Calculated properties

fcc rhodium (111) surface with 4.0 oxygen atoms per square nanometer, deposited at random sites and annealed, configurational average (2 samples), supercell area A = 100 Å² by LAK + Boltzmann transport (remark: the same calculation in r2SCAN missed its lab check) => diffuse scattering fraction 1 - p (0 for specular scattering) 0.908, Δρ·d per surface, thick-film limit 4.70 μΩ cm nm
HF on the Si/Ti-terminated (0001) surface of Ti5Si3 by rev-vdW-DF2 (remark: the program warned about an electronic state) => smallest bond length between F of the adsorbate and Ti of the surface 2.21 angstrom, d(F–H) in the adsorbate 1.00 angstrom